According to r2SCAN, monoclinic PdSc3Sn3 (space group C2/m) has an interband imaginary permittivity ε″ at 3 eV of 12 and an interband imaginary permittivity ε″ at 5 eV of 10.